Simulation summary

rhombohedral La$_2$Ir$_7$ (space group R$\bar{3}$m, rhombohedral), r2SCAN-relaxed structure
functional: r2SCAN + Boltzmann transport with a constant relaxation time
remark: this method missed its lab check on Hall coefficients for a constant mean free path
ordinary low-field Hall coefficient R$_H$ for B ∥ a at 295 K (negative for electrons): 3.94 ×10⁻¹⁰ m³/C
initial slope dρ_H/dB of the ordinary Hall resistivity at 295 K for B ∥ c (negative if electron-like): 2.67 ×10⁻¹⁰ m³/C
direction-averaged initial slope dρ_H/dB of the ordinary Hall resistivity at 295 K (negative if electron-like): 3.52 ×10⁻¹⁰ m³/C

gaseous Mo(O2CH)2, name: bis(formato)molybdenum
functional: ωB97M-V//ωB97X-D3(BJ)
remark: not checked against measurements
vertical ionisation energy (VIE): 8.52 eV
AIE: 7.93 eV
E(neutral) − E(anion) with both at the neutral equilibrium geometry: 0.41 eV

ε-HfH$_2$ (space group I4/mmm, tetragonal), r2SCAN-relaxed structure
functional: DFT-HSE06
ρλ along the a axis at constant λ: 19.0 ×10⁻¹⁶ Ω m²
ρ₀λ product along c (constant mean free path approximation): 18.0 ×10⁻¹⁶ Ω m²
ρλ product (constant mean free path, from the direction-averaged conductivity): 18.7 ×10⁻¹⁶ Ω m²

cristobalite-like GeSe$_2$ (space group I$\bar{4}$2d, tetragonal), N-on-Se substitution, optimal growth conditions for doping, N at -1.03 eV and Se at -0.42 eV on a chemical-potential scale where the pure elements are 0
functional: r2SCAN+rVV10 with HSE06 band edges + a polaron self-interaction correction
remark: not checked against measurements
ΔE$_f$(q = 0) with the Fermi energy at the VBM: 3.08 eV

diamond cubic Si (space group Fd$\bar{3}$m, cubic), Ga–vacancy pair, charge 0, spin 1/2, about Cs symmetry, nucleus: Si with 4 Si at 2.36 Å, 3.83 Å from the atom with the most spin
functional: PBEsol on HSE06 geometries
remark: the isotropic part lacks core polarization
A$_{iso}$(²⁹Si): -21.3 MHz
A$_{dip}$(²⁹Si) (A∥ = A$_{iso}$ + 2A_dip): -3.72 MHz

wurtzite polymorph of Ga$_{0.75}$Sc$_{0.25}$N with 4.17 vacancies per 100 cation sites charge-balanced by 4.17 vacancies per 100 N sites, unstressed, one Ga$_{34}$Sc$_{12}$N$_{46}$ SQS, uniform polarity inversion across the flat-layer hexagonal state
functional: DFT-r2SCAN
remark: includes an atom's hop to another site
spontaneous polarisation along c, taken as half the switched charge: 120.5 μC cm⁻²

the gas-phase dissociative electron attachment e⁻ + SbClBr → SbBr + Cl⁻
functional: PBE0-D3(BJ)//ωB97X-D3(BJ)
remark: not checked against measurements
thermochemical reaction threshold ΔE(0 K): -0.30 eV

amorphous InGaZnO4 of low density (5.53 g/cm³), Ga atom (bonded to 4 O at 1.81 to 1.89 Å), defect-free, quenched sample 7
functional: LAK on r2SCAN geometries
remark: such values missed their lab check; a learned potential made the glass
⁷¹Ga quadrupolar coupling constant C_Q: -13.7 MHz

amorphous Al2O3, reaction Al-O + CH3OH → Al-OCH3 + H-O of one molecule with one Al-O bond, at one 2.08 Å bond picked for a low transition state, with the attacked Al bonded to 5 O, and the leaving O to 3 Al at angles of 88° and 125° to the bond
functional: rev-vdW-DF2 on r2SCAN+rVV10 geometries
remark: the same calculation in r2SCAN+rVV10 missed its lab check on reaction energies; a learned potential made the glass; other bonds change too; the search is unsure in glasses with a metal; the attacked bond doesn't fully break
net reaction energy E$_{rxn}$ (reference: molecule in vacuum and empty glass matrix, negative values favorable): 0.91 eV

beta-SiC, Mn-on-Si substitution
functional: DD-RSH-CAM
closest manganese–carbon distance, charge state +1: 2.01 Å
Mn off-site displacement, q = +1: 0.01 Å
closest manganese–carbon distance, charge state 0: 2.02 Å
Mn off-site displacement, q = 0: 0.02 Å
closest manganese–carbon distance, charge state -1: 2.05 Å
Mn off-site displacement, q = -1: 0.00 Å

cubic Ir (space group Fm$\bar{3}$m, cubic), freestanding 0.67 nm (111) film, 3-atomic-layer slab, ordered F adsorption on the top side at 7.8 × 10¹⁴ atoms/cm², conduction along [10$\bar{1}$] at 300 K, site-projected within atomic spheres
functional: DFT-r2SCAN
relative contribution of adsorbed fluorine to the ballistic conductance: 2.0 %
G$_{layer}$/G$_{total}$ (ballistic, layer 1 from the top): 33.3 %
G$_{layer}$/G$_{total}$ (ballistic, layer 2 from the top): 31.6 %
G$_{layer}$/G$_{total}$ (ballistic, layer 3 from the top): 33.2 %

gaseous CoOI2, name: diiodooxocobalt
functional: B2GP-PLYP-D3(BJ)//ωB97X-D3(BJ)
remark: not checked against measurements; a ground state's spin is unsure
adiabatic IE with rearrangement upon ionization: 8.68 eV
adiabatic electron affinity: 4.55 eV

the reaction RuCp(CO)2* → Ru(CO)2* + (Cp)* on Ru(10-15)
functional: harmonic transition-state theory on rev-vdW-DF2
remark: this method missed its lab check on barriers
log10 of the forward rate coefficient in s⁻¹ at 200 °C: 8.5
log10 of the forward rate coefficient in s⁻¹ at 300 °C: 9.2
log10 of the forward rate coefficient in s⁻¹ at 400 °C: 9.7
log10 of the site-normalized backward rate constant in s⁻¹ at unit coverages, 300 °C: 6.9

single Co adatom on Mo(110) with Si in a quarter of its top layer
functional: r2SCAN+rVV10
remark: not checked against measurements; functionals disagree on its spin; the added element's arrangement is assumed
E$_d$ (hopping, easiest direction): 0.684 eV
adatom–surface atom exchange barrier, E$_{ex}$: 0.755 eV

Ba-substituted perovskite SrTiO$_3$ (3 Ba on Sr sites per 4 formula units), lowest arrangement found, (001) film clamped to the lattice of SrMoO3, space group Pm, pseudocubic axes a ≤ b
functional: DFT-PBEsol
remark: not checked against measurements; for one orientation of the dopants
a-axis length: 3.951 Å
unit-cell edge length b: 3.951 Å
cell parameter along the c axis: 3.985 Å
volume per formula unit: 62.20 Å^3
average cation–anion–cation bond angle between linked octahedra: 173.3 deg
largest cell-angle deviation Δθ$_{max}$ from 90°: 0.1 deg

alpha-quartz SiO2 (space group P3221), Au on Si's site, charge -2, spin 1/2, about C1 symmetry, nucleus: O with 1 Si at 1.57 Å and 1 Au at 1.97 Å, 1.97 Å from the atom with the most spin, the lower in isotropic coupling's size of 2 such
functional: DFT-HSE06
¹⁷O HFC principal value A$_{ii}$ (lowest in magnitude): -1.80 MHz
¹⁷O A-tensor eigenvalue of intermediate magnitude: -2.43 MHz
principal component of A(¹⁷O) with the largest absolute value: -31.7 MHz
core contribution to the ¹⁷O Fermi contact term: 7.06 MHz

isolated slab with 8 metal-atom layers built from bulk ferroelectric Pca21 HfO$_2$ in the (101) orientation, polarization along c, NH substituted for O on both surfaces, 3 per surface per 36 Å² cell
functional: r2SCAN+rVV10
remark: not checked against measurements; includes the effect of the field from its faces' net charge; it may have no barrier to the lower form; only metastable
surface excess stress per side of the slab, parallel to the 5.01 Å cell axis (negative if compressive): -3.51 N/m
surface excess stress per side of the slab, at right angles to the 5.01 Å cell axis (negative if compressive): 3.02 N/m
magnitude of the shear component of the excess stress per face along the 5.01 Å axis: 0.63 N/m

a-InGaZnO (In:Ga:Zn = 1:2:1), nearest metal to an H on metal at an O vacancy holding one H (charge +1)
functional: LAK ΔSCF on r2SCAN geometries
remark: not checked against measurements; a learned potential made the glass; some sites include a lasting rearrangement of the glass
Ga 2p ΔBE spread (1σ over the 8 selected sites that are Ga): 0.16 eV

an O vacancy near the interface of amorphous HfO2 on amorphous In2O3, 1.0 Å into the amorphous HfO2 from interface 1, total charge +2, reaction: among the atoms of H in the O vacancy + H on a nearby anion, a step that breaks In-H, Hf-H and O-H and forms In-H, Hf-H and O-H
functional: HISS + transition-state theory with a kT/h prefactor
remark: one path at one site in one model; a more direct path may be much lower; not checked against measurements
decadic logarithm of the forward rate constant in 1/s, corrected for zero-point energy, at 125 °C: -9.3
decadic logarithm of the forward rate constant in 1/s, corrected for zero-point energy, at 400 °C: 0.0
zero-point-corrected log10 of the reverse reaction rate in s⁻¹ at 125 °C: -9.3
zero-point-corrected log10 of the reverse reaction rate in s⁻¹ at 400 °C: 0.0

the reaction Al(CH3)* + H* → Al* + CH4* on Al/Sc-terminated Al3Sc(111)
functional: r2SCAN+rVV10//rev-vdW-DF2
remark: the same calculation in rev-vdW-DF2 missed its lab check
energy barrier measured from the isolated adsorbed reactants: 2.12 eV

Mg2Ni3Si (space group R-3m), (10-10) top surface, current along [-12-10], single crystal with fully diffuse surfaces
functional: r2SCAN + a Boltzmann size-effect model
remark: not checked against measurements; its bulk resistivity comes from a calculation that missed its lab check
square-wire resistivity at 295 K and 5 nm linewidth: 91.7 μΩ·cm
square-wire resistivity at 295 K and 10 nm linewidth: 58.6 μΩ·cm
square-wire resistivity at 295 K and 20 nm linewidth: 41.0 μΩ·cm

ZrSi (space group Cmcm)
functional: DFT-PBEsol
remark: not checked against measurements
Schottky defect formation energy per formula unit, non-interacting defects: 4.88 eV
formation energy of a well-separated antisite pair: 8.11 eV
E$_{FP}$(Zr) for a non-interacting vacancy and interstitial: 11.36 eV
E$_{FP}$(Si) for a non-interacting vacancy and interstitial: 6.87 eV

clean Mo(110) vs. AlN(0001) with 75% of the top-layer Al atoms capped by NH$_2$ and the other 25% by NH$_3$, initial uptake of MoCl5 after the inhibitor aniline (100 Pa; a full layer wherever it stays), P$_{prec}$ = 10 Pa
functional: transition-state theory on rev-vdW-DF2//r2SCAN+rVV10 (no better than guessing on published processes)
remark: this method missed its lab check on sticking probabilities; first steps on ideal surfaces, not a film's selectivity; the limits are for a further step that takes 1 s or no time; this approach missed its lab check on selectivity; uptake on AlN may be too low
lower estimate of log10 of the relative uptake rate, Mo(110) vs. AlN, at T = 250 °C: 1.7
log10(uptake rate on Mo(110) / uptake rate on AlN) at 250 °C, upper limit: 4.6

aqueous-phase [Ta(C$_6$H$_4$O$_2$)$_2$(OH)(H$_2$O)$_2$], pentagonal bipyramidal, singlet, ligand bound by 4 phenolic O; ligand, in any protonation state: catecholate
functional: B3LYP-D4/C-PCM with 12 explicit outer waters
mean bond length from Ta to the ligand's phenolic O: 2.067 Å
average Ta–O(hydroxide) bond length: 1.934 Å
mean Ta–O(H2O) bond length: 2.172 Å
number of hydrogen bonds accepted from the solute by outer-shell water molecules: 5
number of hydrogen bonds donated to the solute by outer-shell water molecules: 4